First-principles data

- monoclinic ordered Sn$_{0.45}$Ge$_{0.15}$Si$_{0.4}$ (C2): DFT (LDA) (remark: doubtful: it includes the strain energy of another functional's geometry) mixing enthalpy with respect to Imm2 Ge$_3$Si$_2$ and Imm2 Sn$_3$Si$_2$ 7.363 meV atom⁻¹